Task: estimate the PBEsol result for monoclinic BaCaCu8P4 (C2/m, no. 12).
Answer: heat of formation -0.41 eV atom⁻¹

Task: estimate the rVV10 result for GeSb (R3m) (on the lattice of SiSb).
Answer: calculated band gap 0.00 eV